First-principles data

- cesium manganese arsenide CsMnAs (space group P4/nmm): HSE06 calculated E_gap 0.0 eV
- La2CdTiO6 (space group Fm-3m): PBE (remark: doubtful: it includes the strain energy of another functional's geometry) ΔH_f -2.6 eV per atom